With LDA, we obtain for tetragonal LiAu2SbS4 (No. 82) a volume of 22 Å³/atom.